First-principles data

Formula & Case & Method & Remark & Result \\
\hline
Ge(111) surface with H termination & reaction SnCl2(g) + H* → SnHCl2* (insertion in a surface bond) at a surface Ge atom, surface cell area 1.25 nm² & RPBE//r2SCAN+rVV10 & not checked against measurements & activation energy from the adsorbed state 1.42 eV; E$_{TS}$ relative to separated reactants 1.46 eV; reverse reaction barrier 1.28 eV; effective energy barrier (largest climb from any state to any later state on the path) 1.46 eV \\
clean α-quartz SiO$_{2}$(0001) with siloxane-bridge termination & etch step (*O)SiF3 + HF(g) → *OH + SiF4(g) (HF breaking the last Si-O back bond; once the site has reacted with 3 HF), 1.44 nm² supercell & HSE06-D3(BJ)//r2SCAN+rVV10 with a CCSD(T) cluster correction & r2SCAN+rVV10 missed its lab check on barriers & activation energy from the adsorbed state 1.16 eV; TS energy relative to isolated reactants 0.95 eV; backward barrier from the surface-bound products 1.38 eV; maximum energy increase from any state to any later state along the reaction path, counting desorption 1.16 eV \\
β-Si$_{3}$N$_{4}$(0001) with 6.0 Si-H and 6.0 NH per nm² & etch step (*N)2(*NH)SiH + HCl(g) → (*N)(*NH)SiHCl + *NH (HCl breaking the Si-N back bond (to *N)), 1.50 nm² supercell & HSE06-D3(BJ)//r2SCAN+rVV10 with a ωB97M-V cluster correction & r2SCAN+rVV10 missed its lab check on barriers & activation energy from the adsorbed state 1.20 eV; TS energy relative to isolated reactants 0.91 eV; activation energy of the reverse reaction 0.03 eV \\